First-principles data

aluminum nitride (AlN), magnesium–hafnium complex (MgAl–HfAl), charge -1, spin 1/2, about Cs symmetry, nucleus: Al with 4 N at 1.89 to 1.93 Å, 2.98 Å from the atom with the most spin, mean of 2 alike by r2SCAN on HSE06 geometries → quadrupole coupling eQVzz/h of ²⁷Al -1.43 MHz, net spin on the atom (in its Voronoi cell) 0.121 electrons
theta-Al₂O₃, vacancy–hafnium complex (VAl–HfAl), charge 0, spin 1, on the Al site with 4 O at a mean 1.77 Å and the Al site with 4 O at a mean 1.77 Å, about Cs symmetry, nucleus: Al with 4 O at 1.74 to 1.79 Å, 1.79 Å from the atom with the most spin, mean of 2 alike by hybrid DFT (HSE06) (remark: the ground state is unsure) → quadrupole coupling eQVzz/h of ²⁷Al -7.01 MHz, field-gradient asymmetry η 0.22, net spin on the atom (in its Voronoi cell) -0.002 electrons, net s spin on the atom (in its PAW sphere) -0.003 electrons, net p spin on the atom (in its PAW sphere) -0.005 electrons, net d spin on the atom (in its PAW sphere) 0.002 electrons